Simulation summary

When HfV2AlIn3 in Fmm2 is calculated with HSE06, the volume is 18.2 Å³ per atom. When RhPtZnIn in Pmmm is calculated with r2SCAN, the volume is 15.4 Å³ per atom.